DFT results

In2Si2S3O3 (P1, triclinic), uniaxial strain ε = +2% along [001] by DFT-HSE06 => calculated smallest direct gap 2.880 eV, energy relative to the unstrained cell 2.090 meV/atom, uniaxial stress, positive in tension 1.925 GPa
Be4Te3Se (Amm2), +3% biaxial strain in the (010) plane, other dimensions held by SCAN+rVV10 => calculated smallest direct gap 2.079 eV
ordered Rb2Se0.5Te0.5 (R-3m, rhombohedral), -3.6% isotropic strain within the (11-20) plane by DFT-r2SCAN => calculated smallest direct gap 2.317 eV
Ca2NaPO (P4/mmm, tetragonal) by DD-RSH-CAM => calculated smallest direct gap 2.049 eV
NiScAs (F-43m, cubic), -1.5% (001) biaxial strain, out-of-plane dimension fixed by DFT-HSE06 => calculated smallest direct gap 1.681 eV
AlInAu2S2Se2 (C2, monoclinic), -1% isotropic strain within the (010) plane by DFT-r2SCAN (remark: doubtful: two programs disagree under PBEsol) => calculated smallest direct gap 2.251 eV
TiSiO4 (I-4) by HSE12s => calculated smallest direct gap 6.536 eV
SnSb2Te4 (R-3m, rhombohedral), -2.4% isotropic strain within the (0001) plane by rVV10 => calculated smallest direct gap 0.202 eV
CuBOSe (Cc, monoclinic) by HISS+SOC => calculated smallest direct gap 3.124 eV
NiSe6Br2 (P-1, triclinic) by DFT-HSE06 => calculated smallest direct gap 1.792 eV
AlGaIn2As3P (Cm, monoclinic), +1% isotropic strain within the (001) plane by DD-RSH-CAM => calculated smallest direct gap 1.258 eV
Cd5MgSe4Te2 (P31m, trigonal) by TASK => calculated smallest direct gap 2.182 eV